DFT results

1. Mg/V co-doped rocksalt AlN with 33.3% Mg and 16.7% V on the cation sites, cell and ions relaxed to zero stress, single Al₂₄Mg₁₆V₈N₄₈ SQS cell: r2SCAN+rVV10 effective coordination number around N 5.4, mean bond length at N sites 2.040 Å
2. amorphous Ga-Zn oxide (Ga:Zn = 1:2), O atom (bonded to 1 Ga and 3 Zn at 1.87 to 2.11 Å), defect-free, quenched sample 2: HSE06 on r2SCAN geometries (remark: such values missed their lab check; a learned potential made the glass) ¹⁷O quadrupolar coupling constant C_Q -2.42 MHz
3. Si(111), with one H on each top Si atom, etch step (*Si)SiF3 + HF(g) + H2O(g) → *SiH + H2O(g) + SiF4(g) (HF breaking the last Si-Si back bond, with H2O as the proton's relay), 1.15 nm² cell: HSE06-D3(BJ)//r2SCAN+rVV10 with a CCSD(T) cluster correction (remark: not checked against measurements) energy change on co-adsorbing the two unreacted molecules (negative means bound) -0.67 eV, E(separated products) − E(separated reactants) -1.24 eV, adsorbed product complex energy with respect to the isolated reactants -1.54 eV, desorption energy E_des of both gas-phase products 0.30 eV
4. an isolated pair of neutral C and P atoms, lowest electronic state found, head-on collision, by centre-of-mass energy: scalar-relativistic Hartree-Fock (remark: not checked against measurements) distance of closest approach at 1000 eV 0.2968 Å, distance of closest approach at 3000 eV 0.1669 Å